Simulation summary

Calculations on SrNiAuAg in #160 with HSE12 yield a frequency of the lowest Γ-point optical mode (negative values denote imaginary frequencies) of 64.06 1/cm.

With PBEsol, we obtain for AuAgCl6 in R-3 a frequency of the lowest Γ-point optical mode (negative values denote imaginary frequencies) of 57.27 1/cm.

Calculations on Ti4CoPd in Cmmm with PBEsol yield a frequency of the lowest Γ-point optical mode (negative values denote imaginary frequencies) of 119.2 1/cm.

Calculations on ordered Ba₀.₅Ca₀.₅N₂ in #5 (-3% biaxial strain in the (001) plane) with r2SCAN yield a frequency of the lowest Γ-point optical mode (negative values denote imaginary frequencies) of 122.7 1/cm.